gas-phase ion-pair formation e⁻ + Ru(MeCp)(NH2) → Ru(NH2)⁺ + MeCp⁻ + e⁻; ωB97M-V//ωB97X-D3(BJ) (remark: not checked against measurements); thermochemical reaction threshold ΔE(0 K): 10.08 eV
gaseous Si(NEt2), name: (diethylamido)silicon; r2SCAN-D4//ωB97X-D3(BJ) (remark: not checked against measurements; a ground state's spin is unsure; more diffuse functions might bind the anion more); adiabatic electron affinity Eea: 0.30 eV; vertical detachment energy (VDE) of the anion: 0.36 eV
freestanding (001)-oriented Hf0.5Zr0.5O2 thin film 6 cation layers thick, cut from the ferroelectric orthorhombic Pca2_1 phase, polar axis c, Hf and Zr in alternate planes, 1×2 cell, with 2 × (OH⁻ added on the positive face and H⁺ added on the negative face), doped with 1 Sr for Hf and 1 O vacancy per 53 Å² cell, dopants in the outermost cation layer at the polarization's negative face; r2SCAN+rVV10 (remark: this method missed its lab check; the doped film is only metastable with the dopants in the middle); segregation energy from the film's middle (negative if favorable): -1.644 eV per Sr
F-terminated Si0.5Ge0.5(100)-(2×1) surface with one F per dimer atom, etch step F(g) → F (on its neighbour Ge), with none of the surface's bonds parted (the first reaction of F• near the Ge-Ge back bond of (*Ge)GeF3; once the site has reacted with 2 F2), A = 1.22 nm² per surface cell; r2SCAN+rVV10 (remark: its electronic state is in doubt; one random arrangement of the alloy; the product is barely a minimum); equilibrium length of the newly formed Ge-F bond in the optimized product structure: 1.85 Å
gas-phase reaction IrI3 + NH3 → IrI2(NH2) + HI; transition-state theory on r2SCAN-D4//PBE0-D3(BJ) (remark: not checked against measurements; the saddle lies below the separated products; a ground state's spin is unsure; the products need a change of spin; the barrier from the reactants' complex may be much higher); log10 of the pseudo-first-order rate coefficient (s⁻¹) at 200 °C under 100 Pa of the co-reactant: -3.3; log10 of the pseudo-first-order rate coefficient (s⁻¹) at 300 °C under 100 Pa of the co-reactant: -2.3; log10 of the pseudo-first-order rate coefficient (s⁻¹) at 400 °C under 100 Pa of the co-reactant: -1.5
bond scission in adsorbed cyclo[CH2CH2CHCHCH] yielding CpH(ads) and H(ads) on Al3Sc(111) with a terminating layer of Al and Sc; r2SCAN+rVV10//rev-vdW-DF2 (remark: the same calculation in rev-vdW-DF2 missed its lab check); barrier height from the adsorbed reactant to the transition state: 0.39 eV
gas-phase dissociative ionization e⁻ + SiCl2(OEt) → SiCl(OEt) + Cl⁺ + 2 e⁻; r2SCAN-D4//ωB97X-D3(BJ) (remark: not checked against measurements); thermochemical reaction threshold ΔE(0 K): 16.03 eV
a-InGaZnO (In:Ga:Zn = 1:1:4), In atom (neighbours O at 2.09, 2.11, 2.18, 2.24 and 2.31 Å; nearest metal Zn at 3.09 Å; 5.22 Å from the defect) at an O vacancy (charge +1; the missing O was bonded to 2 Ga and 2 Zn; nearest metals Ga at 1.8 Å, Ga at 1.9 Å, Zn at 2.5 Å, Zn at 2.7 Å and Zn at 3.3 Å); HSE06 on r2SCAN geometries (remark: a learned potential made the glass; it may ionize in a larger cell; this form is never the stable one in HSE06); Ns↑ − Ns↓ in the atom's PAW sphere: 0.006 electrons; spin-up minus spin-down p occupancy of the atom's PAW sphere: 0.002 electrons; spin-up minus spin-down d occupation in the atom's PAW sphere: 0.001 electrons
Re on Hf's site beside a vacancy of S in free-standing monolayer 1T-HfS2; r2SCAN+rVV10 (remark: such values missed their lab check); charge-state transition level (+2/+1) referenced to the VBM: 0.60 eV; charge-state transition level (+2/+1) under the CBM: 1.03 eV; ε(+2/+1) − E_vac: -6.11 eV; charge-state transition level (+1/0) referenced to the VBM: 0.94 eV; charge-state transition level (+1/0) under the CBM: 0.69 eV; ε(+1/0) − E_vac: -5.77 eV
reactant complex of the gas-phase ligand exchange MoO2Br2 + Al(N(CH3)2)3 → MoO2(N(CH3)2)Br + Al(N(CH3)2)2Br, spin-zero state; ωB97X-D3(BJ); relative entropy at 298 K and 1 bar (vs. separated reactants): -197.8 J/(mol K); additional inter-reactant O–Al bond distance: 1.86 Å; MBO of the extra O–Al bond between the two reactants: 0.64; Hirshfeld fragment charge (first reactant): -0.07 e
beta-Si3N4 in P63/m, S on N's site, 2c (on the threefold axis) N site, charge +1; PBEsol (partly with r2SCAN force constants) + T-matrix (remark: not checked against measurements; the defect's scattering is probably a little low; a weak resonance can come from the cell's size; this method makes the pure crystal's conductivity far too high); resonant frequency of phonon–defect scattering: 4.9 THz
amorphous HfO2 with 6.7×10¹⁴ OH/cm², reaction O-H* + SiMe3(NEt2) → O-SiMe3* + HNEt2 (SiMe3(NEt2) = (diethylamino)trimethylsilane), A = 1.19 nm², P = 10 Pa; transition-state theory on rev-vdW-DF2//r2SCAN+rVV10 (remark: this method missed its lab check on sticking probabilities; one patch of a glass that a learned potential made; the saddle covers only part of the step); Arrhenius activation energy of the reaction from the adsorbed state at 250 °C: 0.85 eV; log10 of the surface reaction rate constant relative to the adsorbed state, k in s⁻¹, T = 250 °C: 2.8; log10(k_rev/s⁻¹) at 250 °C: -0.3; log10 of the reactive sticking probability at 250 °C: -8.5
hydrogenated amorphous silicon carbonitride (SiCN:H) with 39% H (modelled as Si36N22C28H54), one N2 molecule, at one cell's lowest site, centred 2.17 Å from the nearest atom of the undisturbed glass, closest contact N to H 2.57 Å, at rest; r2SCAN+rVV10 (remark: the glass is a bond-switching model); guest harm. vib. freq. (highest, glass fixed): 2490 cm^-1; 2nd highest harmonic normal-mode frequency of the gas species with the glass network fixed: 140 cm^-1; 3rd largest harmonic wavenumber of the guest species with the host immobilized: 100 cm^-1; ω_harm of the guest (4th highest mode, fixed host): 90 cm^-1; ω_harm of the guest (5th highest mode, fixed host): 80 cm^-1; ω_harm of the guest (6th highest mode, fixed host): 60 cm^-1
amorphous Al2O3 on monolayer MoS2, added F atom (bonded to 1 Al at 1.66 Å; 0.8 Å into the amorphous Al2O3 from the interface) at an O dangling bond (backed by one Al) with F in place of the O (charge 0; 0.8 Å into the amorphous Al2O3 from the interface) in a stack; HSE06 ΔSCF on HSE06+D3(BJ) geometries (remark: atoms' shifts narrowly missed their lab check; one small model of the interface); core-level F 1s binding energy (from the valence band maximum of monolayer MoS2, calibrated to one measured line): 683.44 eV
amorphous Ta2O5 with 4.7 OH per nm², carrying the product of O-H* + Ru(dmbd)(CO)3 → O-Ru(CO)3(dmbd·H)*, reaction Ru(CO)3(dmbd·H)* + H2 → RuH(CO)3* + dmbd·H2, slab cell with a surface area of 1.27 nm²; HSE06-D3(BJ)//r2SCAN+rVV10 (remark: not checked against measurements; one patch of a glass that a learned potential made; the precursor's own reaction is doubtful; the slab has a lower form); reaction energy from the separated reactants to the adsorbed products: -0.31 eV; ΔEr for non-interacting reactants going to non-interacting products: 0.70 eV; energy of the separated products relative to the separated reactants, with surface annealing: 0.47 eV; product desorption energy: 1.02 eV
SiCl2CH2CHCH2 adsorbed on Co/Si-terminated CoSi(100); r2SCAN+rVV10//rev-vdW-DF2 (remark: the same calculation in rev-vdW-DF2 missed its lab check; the slab's lower magnetic state isn't used); formation energy w.r.t. CH4(g) + SiH4(g) + HCl(g) + H2(g): -1.01 eV
monoclinic ZrO2 in P21/c, Al on Zr's site, charge -1; HSE; distance between Al and its nearest O neighbour: 1.86 Å; Al–O stretching force constant for the nearest O atom: 4.9 eV/Å²; interatomic distance r_Al–O (2nd nearest O): 1.93 Å; Al–O stretching force constant for the 2nd nearest O atom: 2.4 eV/Å²; Al–O distance (3rd nearest O atom): 1.97 Å; Al–O bond-stretching force constant k (3rd closest O atom): 0.3 eV/Å²
[ZnCl2(H2O)2] = [ZnCl2(OH)(H2O)]⁻ + H⁺ in aqueous solution; r2SCAN-D4/SMD//B3LYP-D4 with 12 explicit outer waters (remark: the same calculation in ωB97M-V/SMD missed its lab check; the method's mean absolute error on like measurements is 2.6 log units); pKa (25 °C): 6.7
interstitial O in amorphous In-Zn oxide (In:Zn = 5:1), at a site where it rests at charge 0 as a peroxide ion, with O bonded to In at 2.19 Å, In at 2.20 Å, In at 2.64 Å, and O bonded to In at 2.13 Å, In at 2.29 Å; HSE (remark: a learned potential made the glass; not checked against measurements, and a related check on crystals missed; the RPA puts such levels lower in energy; one site in one model; includes a lasting rearrangement of the glass); charge-state transition level (0/−2) under the CBM: 0.21 eV
the aqueous half-reaction [Sn(H2PO4)(OH)3(H2O)2] + 2 e⁻ ⇌ [Sn(HPO4)(OH)2]²⁻ + 3 H2O, ligand, in any protonation state: phosphate; r2SCAN-D4/SMD//B3LYP-D4 with 12 explicit outer waters (remark: the method's mean absolute error on like measurements is 0.30 V); standard potential E° vs. SHE: -0.13 V
surface reaction Al(CH3)3Cl* + Ti(CH3)Cl2* → Ti(CH3)2Cl2* + Al(CH3)2Cl* on the Al-terminated γ-TiAl(110) surface; RPBE//rev-vdW-DF2 (remark: this method puts whole depositions too far uphill; may include the slab's own magnetism); reaction energy at infinite separation of the adsorbed species: -0.44 eV
initially pristine α-quartz SiO2(0001) siloxane surface in which 1.4 oxygen atoms per nm² have each been exchanged for 2 F, reaction O(surface) + F2(g) → 2 F(surface) + 1/2 O2(g), A = 1.44 nm² per surface cell; RPBE//r2SCAN+rVV10 (remark: not checked against measurements); avg. reaction energy, zero to current coverage: -4.75 eV
CHCO(ads) → CH(ads) + CO(ads) on Ni(111); optB88-vdW//rev-vdW-DF2 (remark: the same calculation in rev-vdW-DF2 missed its lab check); barrier height from the adsorbed reactant to the transition state: 0.30 eV
Si vacancy with added H near the interface of SiO2 on the polar faces of 4H-SiC, 3.2 Å from the SiO2/4H-SiC(0001) Si-face interface (interface 1), on the 4H-SiC side; HSE (remark: one site in one model; the defect moves or rebonds away from this site); net spin moment, q = +2: 1 Bohr magnetons; length of the shortest bond formed by the H atom, with C, charge state +2: 1.113 Å; intrinsic atomic orbital charge, H atom, q = +2: 0.11 e; Hirshfeld spin moment of the Si atom carrying the most spin, charge state +2: 0.14 Bohr magnetons